crystal; system; method; remark; ¹⁷O C_Q [MHz]
low-density amorphous structure of InGaZnO4 at 5.24 grams per cubic centimetre; O atom (bonded to 1 In, 1 Ga and 1 Zn at 1.84 to 2.11 Å), pristine, quenched model 1; r²SCAN with semicore states; "such values missed their lab check; a learned potential made the glass"; 4.79